{"formula": "HZO", "sg": "No. 7", "case": "W(Hf), net spin 2 μB at charge 0 and 3 μB at charge -1", "xc": "DD-r2SCAN", "remark": "such values missed their lab check", "relaxation energy (charge 0, from the geometry of charge -1) [eV]": 1.43, "Huang Rhys factor (charge 0, from the geometry of charge -1)": 45, "effective phonon energy (charge 0, along the 0/-1 configuration coordinate) [meV]": 28, "effective phonon energy (charge -1, along the 0/-1 configuration coordinate) [meV]": 22}
{"formula": "fcc-Cu(111)/Cl/fcc-Cu(111) with an interfacial Cl areal density of 12 nm⁻²", "case": "listed from the bottom up, close-packed rows parallel, the two leads aligned", "xc": "r2SCAN", "remark": "this method missed its lab check; an idealized interface; a small or negative work is unsure", "work of separation (at the weakest cut) [J/m²]": 0.06}
{"formula": "otherwise H-covered Si(001)-2×1", "case": "reaction AsH3(g) → AsH2* + H* (dissociative adsorption; AsH2 goes to the Si atom and H to the Ge atom) at the two atoms of one dimer (bare Si and bare Ge), 2.36 nm² cell", "xc": "transition-state theory on RPBE//r2SCAN+rVV10", "remark": "r2SCAN+rVV10 missed its lab check on barriers", "log10 of the rate of crossing the barrier in s⁻¹ (from the gas at 1 Torr, per free site, 400 °C)": 0.3, "log10 of the rate of crossing the barrier in s⁻¹ (from the gas at 1 Torr, per free site, 600 °C)": 0.8, "log10 of the rate of crossing the barrier in s⁻¹ (from the gas at 1 Torr, per free site, 800 °C)": 1.2, "log10 of the rate of crossing the barrier in s⁻¹ (from the gas at 1 Torr, per free site, 1000 °C)": 1.5, "log10 of the rate constant of crossing the barrier in s⁻¹ (from the adsorbed state, 400 °C)": 8.7, "log10 of the rate constant of crossing the barrier in s⁻¹ (from the adsorbed state, 600 °C)": 9.6}
{"formula": "an isolated pair of neutral S and Ag atoms", "case": "lowest electronic state found, head-on collision, by centre-of-mass energy", "xc": "scalar-relativistic Hartree-Fock", "remark": "not checked against measurements", "distance of closest approach (at 1000 eV) [Å]": 0.557, "distance of closest approach (at 3000 eV) [Å]": 0.3799}
{"formula": "amorphous SiO₂ with 4.1 F atoms/nm²", "case": "C atom (in C2H4O; bonded to 3 H and C) of reacted MeCHO (inserted into a surface Si-O bond), coverage 0.69 per nm²", "xc": "HSE06 ΔSCF on r2SCAN+rVV10 geometries", "remark": "its lab check passed, but had no case like this; one small patch, and a learned potential made the glass; the surface is metastable, as it has a lower form; other products may be lower", "core-level C 1s binding energy (from the vacuum level of the adsorbate-free surface, calibrated to one measured line) [eV]": 290.65}
{"formula": "amorphous In-Zn mixed oxide with a molar In-to-Zn ratio of 1:1", "case": "In atom (neighbours O at 2.11, 2.16, 2.20, 2.27 and 2.36 Å; H at 1.96 Å; nearest metal Zn at 3.38 Å; 1.96 Å from the defect) at an O vacancy holding two H (charge +2; as one H on metal and a hydroxyl; the missing O was bonded to 4 In; nearest metals In at 2.0 Å, In at 2.1 Å, In at 2.4 Å, In at 2.6 Å and In at 3.5 Å)", "xc": "r2SCAN ΔSCF", "remark": "not checked against measurements; a learned potential made the glass; without the cell's charged background, about 0.2 eV higher per unit of positive charge", "core-level In 3d binding-energy shift (relative to its element's mean in the defect-free film) [eV]": 0.00}
{"formula": "cyclo[CCCHCHCCCHCH](ads) on IrAl(110), Al/Ir-terminated", "xc": "rev-vdW-DF2", "remark": "this method missed its lab check", "formation energy (against CH4(g) and H2(g)) [eV]": 9.98}
{"formula": "oxygen-substituted layered hexagonal Al₀.₈₃Sc₀.₁₇N, held flat, with O on 6.25% of anion sites and charge-compensating vacancies on 2.08% of cation sites", "case": "stress-free, one quasi-random Al39Sc8N45O3 cell", "xc": "r2SCAN+rVV10", "volume per cation site [Å³]": 20.53, "c/a ratio": 1.251}
{"formula": "a-Si₃N₄ surface bearing 4.3 NH₂ groups and 4.3 NH groups per nm²", "case": "reaction [C4H11N]* + HfCl4 → [C4H11N]·HfCl4* at a full inhibitor layer of butylamine (bound by BuNH2 → C4H11N*; 1.7 per nm²), 1.16 nm² cell", "xc": "rev-vdW-DF2//r2SCAN+rVV10", "remark": "not checked against measurements; an unconfirmed saddle; its edge-sharing tetrahedra may be unusually reactive; one patch of a glass that a learned potential made; the reference layer relaxed to a lower form; the slab has a lower form", "transition-state energy (relative to the separated reactants) [eV]": -0.65, "activation barrier (from the adsorbed state) [eV]": 1.44}
{"formula": "gaseous Ni(CO)2", "case": "name: dicarbonylnickel", "xc": "r2SCAN-D4//ωB97X-D3(BJ)", "remark": "not checked against measurements; the double hybrid and the other functionals disagree", "vertical ionization energy [eV]": 8.44, "vertical electron affinity [eV]": 0.64, "adiabatic electron affinity [eV]": 0.78, "anion vertical detachment energy [eV]": 0.96}
{"formula": "rhodium", "sg": "No. 225", "case": "suspended (110)-oriented film, 2.29 nm in thickness,, 17 atomic layers, 300 K, current along [1-10], by projection on atomic spheres", "xc": "r2SCAN", "remark": "magnetic here, unlike the bulk, perhaps spuriously; functionals differ widely on its moments", "share of the ballistic conductance (layer 1 from the top) [%]": 6.2, "share of the ballistic conductance (layer 2 from the top) [%]": 6.0, "share of the ballistic conductance (layer 3 from the top) [%]": 5.5, "share of the ballistic conductance (layer 4 from the top) [%]": 6.1, "share of the ballistic conductance (layer 5 from the top) [%]": 5.8, "share of the ballistic conductance (layer 6 from the top) [%]": 5.7}
{"formula": "hydroxylated (1̄11)-oriented monoclinic HfO₂ surface with 2.3 × 10¹⁴ terminal OH, 2.3 × 10¹⁴ bridging OH and 2.3 × 10¹⁴ H₂O per cm²", "case": "band of the torsion of OH2 bonded to Hf (3 modes per cell), 1.3 nm² cell", "xc": "rev-vdW-DF2", "remark": "such values missed their lab check in r2SCAN+rVV10", "harmonic wavenumber (intensity-weighted mean) [cm-1]": 518}